Computed values

Sr5Pd2Sn (Fmmm), neutral Sn-on-Pd antisite, 32-atom cell, from the pure elements; PBEsol; formation energy: -0.18 eV
MnZnGa2 (P4/mmm); HSEsol; density of states within about 0.4 eV of the Fermi level: 0.208 states/eV per atom; largest spin moment on one atom: 4.024 μB
tetragonal Y2RuIr3Ga4 (P-4m2), neutral Ir-on-Ga antisite defect (site 1 of 3), 30 atoms/cell; HSE06; density of states within about 0.4 eV of the Fermi level: 0.410 states/eV per atom
trigonal HgZn2S2Se (11-20) surface (P3m1), 7.9 Å slab; HISS+SOC; ionization potential: 6.72 eV